Calculated properties

We ran DFT-LDA on cubic NbMnRuIr [F-43m, #216] (ε_biax = +1% in the (111) plane, all other strains zero) and found that its magnetic moment is 1.19 Bohr magnetons per atom.
We ran GGA-PBEsol on tetragonal Ca4Pt2FeNiN2 [I4/mmm, #139] ((001) in-plane biaxial strain of -0.8%) and found that its magnetic moment is 0.13 Bohr magnetons per atom.